1. trigonal ZnPbMgSe₃ (P3m1): r2SCAN volume per atom 22.7 Å³ per atom
2. tetragonal Co₅Y₂P₂ (P4/mmm): SevenNet-0 (machine-learned potential) volume per atom 14.1 Å³ per atom